Computed values

Calculations on neutral antisite nickel on the iridium sublattice (NiIr) (next to 12 Ir) in Ir3Ni in P-6m2, #187 (36-atom supercell, Ir-rich conditions) with PBEsol yield a formation energy E_f of -0.34 eV.

With PET-OMAD-S (machine-learned potential), we obtain for a neutral phosphorus-site vacancy (VP) (3-fold site) in Al3BN2P2 in P3m1, #156 (32 atoms per supercell, pure elements as reference) a formation energy E_f of 4.47 eV.